Simulation summary

aqueous cleavage of the Si-O bond of Si(CH=CH2)(OH)2-OSiH3 (a cluster model of a low-k film or a silane's monolayer) by water (helped by H3PO4), 3 additional explicit H₂O, etchant at 1 mol L⁻¹, associative reaction path
functional: ωB97M-V/C-PCM//B3LYP-D4
remark: this method missed its lab check; the change with temperature is unreliable
log10 of the Eyring rate constant per bond (s⁻¹) at 80 °C and 1 M etchant: -3.3
log10 of the Eyring rate constant per bond (s⁻¹) at 160 °C and 1 M etchant: -2.6

a-InGaZnO (In:Ga:Zn = 4:1:1), In atom (bonded to 5 O and 1 H; to 6 O without the defect; 2.14 Å from the defect) at an O vacancy holding two H (charge +2; as one H on metal and a hydroxyl; the missing O was bonded to 3 In and 1 Ga; nearest metals In at 2.2 Å, In at 2.2 Å, In at 2.3 Å, Ga at 2.4 Å and In at 3.1 Å)
functional: LAK on r2SCAN geometries
remark: such values missed their lab check, which had only other elements; a learned potential made the glass
¹¹⁵In NQCC (C_Q): 200 MHz

Si(100)-(2×1), with one H on each dimer atom, C atom (in C5H3F6O2; bonded to 3 F and C; one of 2 alike) of reacted hexafluoroacetylacetone (enol) (turned into C5H3F6O2 (with H from the slab, on Si)), coverage 0.85 per nm²
functional: HSE06 ΔSCF on r2SCAN+rVV10 geometries
remark: its lab check passed, but had no case like this; other products may be lower
C 1s binding energy (referenced to the vacuum level of the adsorbate-free surface, calibrated to one measured line): 297.25 eV

gas-phase dissociative electron attachment e⁻ + SiF3(Me-amd) → SiF2(Me-amd)⁻ (rearranged) + F, Me-amd: N,N'-dimethylacetamidinato
functional: PBE0-D3(BJ)//ωB97X-D3(BJ)
remark: not checked against measurements
0 K thermochemical threshold energy: 5.20 eV

otherwise clean Si₀.₅Ge₀.₅(001)-(2×1) strained to the Si lattice constant (−2.0%), reaction GeH2* → GeH* + H* (decomposition of an adsorbed fragment; the group's H moves to a surface Ge atom that is bonded to its site) bridging neighbouring atoms of two dimers in one row (Si and Si), in-plane supercell area 2.36 nm²
functional: rev-vdW-DF2//r2SCAN+rVV10
remark: not checked against measurements; a state with two lone dangling bonds may have a lower, spin-polarized form; one random arrangement of the alloy; other bonds change too
reaction energy, E(products) − E(reactants): -0.23 eV

IrF* → Ir* + F* on I-precovered Ir(111) (2.9 I/nm²), slab cell with a surface area of 1.03 nm²
functional: harmonic transition-state theory on optB88-vdW//rev-vdW-DF2
remark: the same calculation in rev-vdW-DF2 missed its lab check on clean surfaces' barriers
log10(kf/s⁻¹) at 200 °C: -0.2
log10(kf/s⁻¹) at 300 °C: 2.0
log10(kf/s⁻¹) at 400 °C: 3.6
log10 of the backward rate constant in site⁻¹ s⁻¹ at 300 °C and unit coverages: 8.8

SiHBr₂* dissociation into SiHBr* and Br* on the Si-terminated C49-TiSi₂(021) surface (a < c < b)
functional: harmonic transition-state theory on rev-vdW-DF2
remark: this method missed its lab check on barriers; the surface itself rearranges; no saddle, as the path falls straight to the products
log10(kf/s⁻¹) at 200 °C: 11.9
log10(kf/s⁻¹) at 300 °C: 11.9
log10(kf/s⁻¹) at 400 °C: 12.0
log10 of the backward rate constant in site⁻¹ s⁻¹ at 300 °C and unit coverages: 6.7

bare Mo(110), reaction MoCl5 → MoCl4* + Cl* at a full inhibitor layer of acetylacetone (enol) (bound by Hacac → C5H7O2* + ½ H2; 3.3 per nm²), 1.54 nm² cell, gas at 10 Pa
functional: transition-state theory on r2SCAN+rVV10
remark: not checked against measurements; a product has no bond to the surface, and might desorb; each molecule is taken to wait as the bound ion; from a constrained structure, not a true saddle; the adsorbed precursor is ionized, so this holds only at about one per cell; the product can fall back, so it assumes a further step that takes 1 s; the top may be a constrained point on the way into the layer; with estimated vibrations
log₁₀ of the net reaction rate per surface site (s⁻¹) at 250 °C, side reactions ignored: -4.8
log₁₀ of the net reaction rate per surface site (s⁻¹) at 400 °C, side reactions ignored: -4.1
log₁₀ of the net reaction rate per surface site (s⁻¹) at 550 °C, side reactions ignored: -5.4

Ru(0001), with a quarter layer of O in hcp hollows (2×2), surface Ru atom (bonded to O and 9 Ru, and to O of the adsorbate; 1.1 Å below the adsorbate-free surface's top heavy atom; one of 2 alike) beside intact adsorbed O2, coverage 0.99 per nm²
functional: RPBE ΔSCF on r2SCAN+rVV10 geometries
remark: at best metastable, as a reacted form is lower
Ru 3d5/2 BE (vs. EF, one-point calibration to experiment): 280.23 eV
ΔBE(Ru 3d5/2) vs. the substrate peak: 0.23 eV

gaseous ZnMe(SMe), name: (methanethiolato)(methyl)zinc
functional: CCSD(T)//ωB97X-D3(BJ)
remark: not checked against measurements
vertical ionization energy: 8.76 eV
adiabatic ionization energy: 8.61 eV

Pca21-phase Hf₀.₅Zr₀.₅O₂ with W on 6.25% and vacancies on 3.12% of the cation sites, the vacancies compensating the dopant charge, σ = 0, Zr₁₅Hf₁₄W₂O₆₄ SQS (one configuration), homogeneous P reversal through P4_2/nmc
functional: r2SCAN+rVV10
remark: this method missed its lab check; the tetragonal structure is distorted; real films switch at far lower fields
intrinsic coercive field for forward switching, from the steepest slope of the energy path: 11.9 MV/cm
ideal coercive field from the steepest point of the switching energy profile, backward: 11.3 MV/cm

gaseous Cu(C13H25N2)(C8H18Si2) (C13H25N2 has SMILES CC(=CC(C)=NCC(C)C)[N-]CC(C)C, C8H18Si2 has SMILES C[Si](C)(C)C#C[Si](C)(C)C), from the crystal with space group P-1, 2 formula units per primitive cell
functional: rev-vdW-DF2
permanent dipole moment: 0.70 D
harmonic wavenumber of the lowest-frequency vibrational mode: 4 cm-1
average Cu–C bond length: 1.960 angstrom
average Cu–N bond length: 1.939 angstrom

bare W(110), reaction HfCp(NMe2)3 → Hf(C5H5)(NMe2)2* + NMe2* (HfCp(NMe2)3 = (cyclopentadienyl)tris(dimethylamido)hafnium) at a full inhibitor layer of octylphosphonic acid (bound by OctPO3H2 → PC8H18O3* + ½ H2; 5.4 per nm²), 1.48 nm² cell, gas at 10 Pa
functional: transition-state theory on rev-vdW-DF2//r2SCAN+rVV10
remark: not checked against measurements; a structure isn't fully relaxed; a surface atom is drawn up, over an unknown barrier; from a constrained structure, not a true saddle; its electronic state is in doubt; the final products' energy is unknown; with estimated vibrations
log₁₀ of the net reaction rate per surface site (s⁻¹) at 150 °C, side reactions ignored: -168.3
log₁₀ of the net reaction rate per surface site (s⁻¹) at 250 °C, side reactions ignored: -137.5
log₁₀ of the net reaction rate per surface site (s⁻¹) at 350 °C, side reactions ignored: -116.6

amorphous InGaZnO₄ surface with 6.9 OH groups per square nanometer, reaction O-InMe(dmp)* + H2O → O-In(OH)(dmp)* + CH4 (co-reactant's ligand exchange; following O-H* + InMe2(dmp) → O-InMe(dmp)* + CH4; the grafted In is bonded to two O of the surface; dmp = 3-dimethylaminopropyl), A_cell = 1.16 nm²
functional: rev-vdW-DF2//r2SCAN+rVV10
remark: not checked against measurements; one patch of a glass that a learned potential made
E_ads before reaction (negative = bound): -0.77 eV
E_rxn (non-interacting reactants to non-interacting products): -0.66 eV
final-state energy with the by-product desorbed, referenced to the isolated reactants (best site found): -1.13 eV
ΔE (separated reactants → adsorbed products, before desorption): -0.80 eV
desorption energy of the gas-phase product: 0.15 eV

a-InGaZnO (In:Ga:Zn = 1:4:1), metal with a share of the trapped electrons at an O vacancy holding one H (charge -1; with two electrons trapped on metals)
functional: LAK ΔSCF on r2SCAN geometries
remark: not checked against measurements; a learned potential made the glass; without the cell's charged background, about 0.2 eV higher per unit of positive charge; some sites include a lasting rearrangement of the glass; most sites are probably less stable than at charge +1
average In 3d chemical shift at 4 indium sites from the mean indium binding energy in the defect-free film: -0.37 eV
min. ΔBE(In 3d) (4 In sites, vs. mean In BE of the defect-free film): -0.80 eV
In 3d BE shift vs. the defect-free film's In mean (highest of 4 sites occupied by In): 0.12 eV

amorphous SiO₂ with a surface OH density of 4.1 nm⁻², O atom (in C2F3O2; bonded to C; accepting an H bond from O) of the adsorbed product of the step OH* + CF3COOH → O2CCF3* + H2O, surface coverage 0.69 nm⁻²
functional: HSE06 ΔSCF on r2SCAN+rVV10 geometries
remark: not checked against measurements; one small patch, and a learned potential made the glass; the surface is metastable, as it has a lower form; the product may have lower forms
O 1s binding energy shift relative to O bonded to C in gas-phase CF₃COOH: -0.52 eV

orthorhombic Si₂N₂O (Cmc2₁), Bᵢ defect, lowest-energy structure on the migration pathway
functional: DFT-PBEsol
remark: not checked against measurements
relaxation volume of the defect with charge -1, electron chemical potential at the VBM: 12.0 Å3
defect relaxation volume in charge state -1 at EF = E_CBM: 1.7 Å3

AlH(CH3)2 adsorbed on Al/Co-terminated CoAl(110)
functional: detailed balance with unit sticking on RPBE//rev-vdW-DF2
remark: the same calculation in rev-vdW-DF2 missed its lab check on binding energies; some starts fell apart, so it may be short-lived
log₁₀ of the desorption rate coefficient in s⁻¹ at 200 °C: -1.8
log₁₀ of the desorption rate coefficient in s⁻¹ at 300 °C: 1.4
log₁₀ of the desorption rate coefficient in s⁻¹ at 400 °C: 3.6

SiO2 on Si(001) (model 3), Si atom (bonded to 1 H at 1.48 Å, 1 O at 1.75 Å and 2 Si at 2.29 to 2.33 Å; bonded to the added H; 1.8 Å into the Si from the interface) at a regular Si-Si bond with added H (charge +1; 1.1 Å into the Si from the interface) in a stack
functional: r2SCAN ΔSCF on HSE06 geometries
remark: atoms' shifts narrowly missed their lab check; one small model of the interface; the named bond stays whole, and another breaks; the frozen core made Si's shifts 12% too large in test molecules
Si 2p binding energy minus its mean over interior atoms of the silicon without the defect: 1.40 eV

the gas-phase dissociation InCl2I → InCl2 + I
functional: CCSD(T)//ωB97X-D3(BJ)
remark: not checked against measurements
energy required to break the bond at T = 0 K: 2.61 eV

a-InGaZnO (In:Ga:Zn = 2:3:1), O atom (bonded to 3 In and 1 Ga; 3.17 Å from the defect) at interstitial H (charge +1; as a hydroxyl; nearest metals Ga at 2.4 Å, Zn at 2.8 Å, In at 2.8 Å, In at 3.4 Å and In at 3.5 Å)
functional: LAK on r2SCAN geometries
remark: such values missed their lab check; a learned potential made the glass
¹⁷O quadrupole coupling constant (C_Q): -2.49 MHz

the reaction CH2* → CH* + H* on Al-terminated θ-CuAl2(001)
functional: optB88-vdW//rev-vdW-DF2
remark: not checked against measurements
ΔE_rxn (species adsorbed separately): 0.30 eV

aqueous cleavage of the Ge-O bond of Ge(GeH3)3-OH (a cluster model of germanium) by HF2⁻, 3 additional explicit H₂O, etchant at 1 mol L⁻¹, associative reaction path
functional: ωB97M-V/SMD//B3LYP-D4
remark: this method missed its lab check
overall free-energy barrier ΔG‡ (25 °C, largest climb from the reactants or any earlier minimum): 55.2 kJ mol⁻¹
log10 of the Eyring rate constant per bond (s⁻¹) at 25 °C and 1 M etchant: 3.1
Eyring log(k2/M⁻¹ s⁻¹) per bond at 25 °C and infinite dilution: 3.1

oxygen vacancy near the a-HfO₂/a-InGa₃Zn₂O₈ interface, at a depth of 5.0 Å in amorphous InGa₃Zn₂O₈ from interface 1, with 2 Ga and 1 Zn nearest neighbors, EF = E_VBM of a-InGa₃Zn₂O₈, relative to molecular O₂
functional: DFT (r2SCAN)
remark: one site in one model; not checked against measurements
defect formation energy in charge state +1: 2.29 eV
defect formation energy in charge state 0: 3.87 eV